First-principles data

monoclinic GaInSTe2 (Cc, monoclinic), -1.5% biaxial strain in the (001) plane / r2SCAN / lowest optical phonon at the zone centre (negative if imaginary): 40.07 cm⁻¹ / mean electronic relative permittivity: 7.458 / long-wavelength refractive index (mean over directions): 2.731
monoclinic Sn4Al4Sc3Y (Cm, monoclinic) / PBEsol / lowest optical phonon at the zone centre (negative if imaginary): 68.08 cm⁻¹
tetragonal CuCo2Hf (P4/mmm, tetragonal) / LDA / lowest optical phonon at the zone centre (negative if imaginary): 147.3 cm⁻¹
trigonal thallium(I) selenide (Tl2Se) (P-3m1, trigonal) / PBEsol / lowest optical phonon at the zone centre (negative if imaginary): 54.47 cm⁻¹
trigonal Ca2MgF6 (P-31m, trigonal), -3% uniaxial strain along [0001] / r2SCAN / lowest optical phonon at the zone centre (negative if imaginary): -86.43 cm⁻¹ / mean electronic relative permittivity: 2.087 / long-wavelength refractive index (mean over directions): 1.445 / birefringence (extraordinary less ordinary index): -0.044
cubic WBaF6 (Fm-3m, cubic), -2% uniaxial strain along [001] / r2SCAN / lowest optical phonon at the zone centre (negative if imaginary): -41.06 cm⁻¹
tetragonal ZnMgSSe (P-4m2, tetragonal), +3% biaxial strain in the (001) plane / r2SCAN+D4 / lowest optical phonon at the zone centre (negative if imaginary): 60.48 cm⁻¹ / mean electronic relative permittivity: 4.918 / long-wavelength refractive index (mean over directions): 2.218 / birefringence (extraordinary less ordinary index): -0.062
tetragonal InAg2Cu (I4/mmm, tetragonal) / HSE06 / lowest optical phonon at the zone centre (negative if imaginary): 80.34 cm⁻¹
cubic InCu4Ca (F-43m, cubic) / MACE-MPA-0 (machine-learned potential) / lowest optical phonon at the zone centre (negative if imaginary): 92.50 cm⁻¹
tetragonal CuNbHf (P4/nmm, tetragonal), on the lattice of HfMoCu / PBEsol / lowest optical phonon at the zone centre (negative if imaginary): 71.04 cm⁻¹
Y2SnS4 (C2/m) / MACE-MPA-0 (machine-learned potential) / lowest optical phonon at the zone centre (negative if imaginary): 23.70 cm⁻¹
rhombohedral SnSrNa2Br6 (R3, rhombohedral) / PET-OMAD-S (machine-learned potential) / lowest optical phonon at the zone centre (negative if imaginary): 38.47 cm⁻¹
delafossite CoPdO2, +1.2% biaxial strain in the (0001) plane / r2SCAN / lowest optical phonon at the zone centre (negative if imaginary): 162.2 cm⁻¹
orthorhombic ZnBa2O3 (Pnma, orthorhombic) / rigid-ion Morse (force field) / lowest optical phonon at the zone centre (negative if imaginary): 40.85 cm⁻¹
triclinic AlTlZnSe3Te (P1, triclinic), -1.5% biaxial strain in the (001) plane, other dimensions held / PBEsol / lowest optical phonon at the zone centre (negative if imaginary): 53.27 cm⁻¹
hexagonal silver fluoride (AgF) (P63/mmc, hexagonal) / PET-OMAD-S (machine-learned potential) / lowest optical phonon at the zone centre (negative if imaginary): 50.16 cm⁻¹
rhombohedral AuCo3Ca2 (R-3m, rhombohedral) / r2SCAN / lowest optical phonon at the zone centre (negative if imaginary): 111.5 cm⁻¹
Zn2SnSiAs3P (P1) / SevenNet-l3i5 (machine-learned potential) / lowest optical phonon at the zone centre (negative if imaginary): 67.07 cm⁻¹
rhombohedral InGeTe2 (R-3m, rhombohedral), +1.5% biaxial strain in the (0001) plane / rev-vdW-DF2 / lowest optical phonon at the zone centre (negative if imaginary): 37.90 cm⁻¹
rhombohedral Pb3Si4 (R-3m, rhombohedral) / PBEsol / lowest optical phonon at the zone centre (negative if imaginary): 20.66 cm⁻¹
monoclinic As2Se3 (P21/c) / rVV10 / lowest optical phonon at the zone centre (negative if imaginary): 15.35 cm⁻¹
ScSbSe (I4/mmm) / PBEsol / lowest optical phonon at the zone centre (negative if imaginary): 33.35 cm⁻¹
rhombohedral Ga2In2AsP3 (R3m, rhombohedral), at 2 GPa / PBEsol / lowest optical phonon at the zone centre (negative if imaginary): 38.42 cm⁻¹
trigonal AlIn5P4As2 (P3m1, trigonal), +1.6% biaxial strain in the (0001) plane / r2SCAN / lowest optical phonon at the zone centre (negative if imaginary): 33.63 cm⁻¹